Computed values

r2SCAN predicts that monoclinic RuPtGeSi [#4] has a V/N of 14.1 Å³ per atom.
LDA predicts that a two-dimensional crystal of rhombohedral ordered AlSe0.5S0.5 [#160] (1 ML) has a cleavage energy E_cl of 0.15 J/m².
PBE+D3(BJ) predicts that a two-dimensional crystal of monoclinic ordered ScSbS1.5Te1.5 [#8] (layer count 2) (remark: doubtful) has an EA of 4.26 eV.
PET-MAD-S 1.6+D3(BJ) (machine-learned potential) predicts that orthorhombic TiF2Cl2 [#65] has a V/N of 22.6 Å³ per atom.